DFT results

Task: estimate the DFT-LDA result for BiSSbSe2 [P2/m].
Answer: mixing energy relative to Bi2SSe2 and Sb2SSe2 in the R-3m structure 1.796 meV atom⁻¹, Voigt–Reuss–Hill shear modulus 28.17 GPa, VRH Young's modulus 70.08 GPa and Poisson's ratio ν_H in the Hill approximation 0.244